{"formula": "YScW₄", "sg": "#216", "xc": "DFT (r2SCAN)", "principal EFG component V_zz at the Y site [×10²¹ V/m²]": 0.00, "principal EFG component V_zz at the Sc site [×10²¹ V/m²]": 0.00, "principal EFG component V_zz at the W site [×10²¹ V/m²]": -22.3, "tungsten electric field gradient (EFG) asymmetry parameter": 0.00}
{"formula": "Ba2Ru2Ge2C", "sg": "C2/m", "xc": "DFT (r2SCAN)", "principal EFG component V_zz at the C site [×10²¹ V/m²]": -3.56, "carbon electric field gradient (EFG) asymmetry parameter": 0.21}
{"formula": "CsYZnSe₃", "sg": "#63", "xc": "r²SCAN+rVV10", "principal EFG component V_zz at the Cs site [×10²¹ V/m²]": 5.55, "cesium electric field gradient (EFG) asymmetry parameter": 0.47, "Cs NQCC (absolute value) [MHz]": 0.461, "highest pure quadrupole resonance frequency of cesium [MHz]": 0.096, "principal EFG component V_zz at the Y site [×10²¹ V/m²]": 3.07, "yttrium electric field gradient (EFG) asymmetry parameter": 0.21}
{"formula": "Sc₂MgIr", "sg": "#123", "xc": "DFT (r2SCAN)", "principal EFG component V_zz at the Sc site [×10²¹ V/m²]": 1.16, "scandium electric field gradient (EFG) asymmetry parameter": 0.00, "Sc NQCC (absolute value) [MHz]": 6.18, "highest pure quadrupole resonance frequency of scandium [MHz]": 1.32, "principal EFG component V_zz at the Mg site [×10²¹ V/m²]": 0.78, "magnesium electric field gradient (EFG) asymmetry parameter": 0.00}
{"formula": "AuZr2S4", "sg": "Fd-3m", "xc": "DFT (r2SCAN)", "principal EFG component V_zz at the Au site [×10²¹ V/m²]": 0.00, "principal EFG component V_zz at the Zr site [×10²¹ V/m²]": 0.56, "zirconium electric field gradient (EFG) asymmetry parameter": 0.00, "Zr NQCC (absolute value) [MHz]": 2.37, "highest pure quadrupole resonance frequency of zirconium [MHz]": 0.711, "principal EFG component V_zz at the S site [×10²¹ V/m²]": 4.68}
{"formula": "V12Ge3As", "sg": "Pmmm", "xc": "DFT (r2SCAN)", "principal EFG component V_zz at the As site [×10²¹ V/m²]": -0.40, "arsenic electric field gradient (EFG) asymmetry parameter": 0.63, "As NQCC (absolute value) [MHz]": 2.98, "highest pure quadrupole resonance frequency of arsenic [MHz]": 1.58}
{"formula": "Na2GeOS2", "sg": "Cmc21", "xc": "DFT (r2SCAN)", "principal EFG component V_zz at the Na site [×10²¹ V/m²]": -1.07, "sodium electric field gradient (EFG) asymmetry parameter": 0.63, "Na NQCC (absolute value) [MHz]": 2.69, "highest pure quadrupole resonance frequency of sodium [MHz]": 1.43, "principal EFG component V_zz at the Ge site [×10²¹ V/m²]": -9.60, "germanium electric field gradient (EFG) asymmetry parameter": 0.37}
{"formula": "Y₂NiRh₃As₄", "sg": "#115", "xc": "DFT (r2SCAN)", "principal EFG component V_zz at the Y site [×10²¹ V/m²]": 1.76, "yttrium electric field gradient (EFG) asymmetry parameter": 0.46, "principal EFG component V_zz at the Ni site [×10²¹ V/m²]": -3.67, "nickel electric field gradient (EFG) asymmetry parameter": 0.00, "Ni NQCC (absolute value) [MHz]": 14.4, "highest pure quadrupole resonance frequency of nickel [MHz]": 7.19}
{"formula": "ZrZnGe₂", "sg": "#129", "xc": "DFT (r2SCAN)", "principal EFG component V_zz at the Zr site [×10²¹ V/m²]": 1.30, "zirconium electric field gradient (EFG) asymmetry parameter": 0.00, "Zr NQCC (absolute value) [MHz]": 5.55, "highest pure quadrupole resonance frequency of zirconium [MHz]": 1.67, "principal EFG component V_zz at the Zn site [×10²¹ V/m²]": -0.26, "zinc electric field gradient (EFG) asymmetry parameter": 0.00}
{"formula": "CaNiGa", "sg": "#129", "xc": "DFT (r2SCAN)", "principal EFG component V_zz at the Ca site [×10²¹ V/m²]": -0.15, "calcium electric field gradient (EFG) asymmetry parameter": 0.00, "Ca NQCC (absolute value) [MHz]": 0.151, "highest pure quadrupole resonance frequency of calcium [MHz]": 0.032, "principal EFG component V_zz at the Ni site [×10²¹ V/m²]": 0.95, "nickel electric field gradient (EFG) asymmetry parameter": 0.00}
{"formula": "Sc₈AuGa₂", "sg": "#12", "xc": "DFT (r2SCAN)", "principal EFG component V_zz at the Ga site [×10²¹ V/m²]": 3.70, "gallium electric field gradient (EFG) asymmetry parameter": 0.71, "Ga NQCC (absolute value) [MHz]": 15.3, "highest pure quadrupole resonance frequency of gallium [MHz]": 8.27}
{"formula": "YRu2RhC", "sg": "P4/mmm", "xc": "DFT (r2SCAN)", "principal EFG component V_zz at the C site [×10²¹ V/m²]": 0.74, "carbon electric field gradient (EFG) asymmetry parameter": 0.00}
{"formula": "Pb₂GaSbS₅", "sg": "#36", "xc": "DFT (r2SCAN)", "principal EFG component V_zz at the Ga site [×10²¹ V/m²]": -3.55, "gallium electric field gradient (EFG) asymmetry parameter": 0.13, "Ga NQCC (absolute value) [MHz]": 14.7, "highest pure quadrupole resonance frequency of gallium [MHz]": 7.36, "principal EFG component V_zz at the Sb site [×10²¹ V/m²]": -16.6, "antimony electric field gradient (EFG) asymmetry parameter": 0.08}
{"formula": "KAgPO4", "sg": "Pna21", "xc": "DFT (r2SCAN)", "principal EFG component V_zz at the P site [×10²¹ V/m²]": 3.60, "phosphorus electric field gradient (EFG) asymmetry parameter": 0.72}
{"formula": "Mo₃CrB₄", "sg": "#38", "xc": "DFT (r2SCAN)", "principal EFG component V_zz at the Cr site [×10²¹ V/m²]": -1.26, "chromium electric field gradient (EFG) asymmetry parameter": 0.31, "Cr NQCC (absolute value) [MHz]": 4.59, "highest pure quadrupole resonance frequency of chromium [MHz]": 2.33}
{"formula": "Rh₃S₈", "sg": "#148", "xc": "DFT (r2SCAN)", "principal EFG component V_zz at the Rh site [×10²¹ V/m²]": -3.35, "rhodium electric field gradient (EFG) asymmetry parameter": 0.86}
{"formula": "Zr₃MnRu₂", "sg": "#123", "xc": "DFT (r2SCAN)", "principal EFG component V_zz at the Mn site [×10²¹ V/m²]": 0.65, "manganese electric field gradient (EFG) asymmetry parameter": 0.00, "Mn NQCC (absolute value) [MHz]": 5.19, "highest pure quadrupole resonance frequency of manganese [MHz]": 1.56, "principal EFG component V_zz at the Ru site [×10²¹ V/m²]": 0.56, "ruthenium electric field gradient (EFG) asymmetry parameter": 0.00}
{"formula": "La₁₂ZnSn₃", "sg": "#123", "xc": "DFT (r2SCAN)", "principal EFG component V_zz at the Zn site [×10²¹ V/m²]": -0.03}
{"formula": "Ca₆MgIn₃", "sg": "#11", "xc": "DFT (r2SCAN)", "principal EFG component V_zz at the Mg site [×10²¹ V/m²]": 0.98, "magnesium electric field gradient (EFG) asymmetry parameter": 0.13, "Mg NQCC (absolute value) [MHz]": 4.73, "highest pure quadrupole resonance frequency of magnesium [MHz]": 1.41}
{"formula": "Hf4Ta2Al3C3", "sg": "C2/c", "xc": "DFT (r2SCAN)", "principal EFG component V_zz at the Ta site [×10²¹ V/m²]": 8.75, "tantalum electric field gradient (EFG) asymmetry parameter": 0.31, "Ta NQCC (absolute value) [MHz]": 671, "highest pure quadrupole resonance frequency of tantalum [MHz]": 142}
{"formula": "La₃ZnAl₂", "sg": "#164", "xc": "DFT (r2SCAN)", "principal EFG component V_zz at the Zn site [×10²¹ V/m²]": 0.39, "zinc electric field gradient (EFG) asymmetry parameter": 0.00, "Zn NQCC (absolute value) [MHz]": 1.15, "highest pure quadrupole resonance frequency of zinc [MHz]": 0.344}
{"formula": "Cu₇Ag", "sg": "#65", "xc": "DFT (r2SCAN)", "principal EFG component V_zz at the Ag site [×10²¹ V/m²]": 1.13, "silver electric field gradient (EFG) asymmetry parameter": 0.68}
{"formula": "CaRhSb", "sg": "Pnma", "xc": "DFT (r2SCAN)", "principal EFG component V_zz at the Ca site [×10²¹ V/m²]": 0.41, "calcium electric field gradient (EFG) asymmetry parameter": 0.26, "Ca NQCC (absolute value) [MHz]": 0.403, "highest pure quadrupole resonance frequency of calcium [MHz]": 0.086, "principal EFG component V_zz at the Rh site [×10²¹ V/m²]": 6.53, "rhodium electric field gradient (EFG) asymmetry parameter": 0.17}
{"formula": "Na₂Li₂TiSe₄", "sg": "#121", "xc": "r²SCAN+rVV10", "principal EFG component V_zz at the Se site [×10²¹ V/m²]": -0.67, "selenium electric field gradient (EFG) asymmetry parameter": 0.99}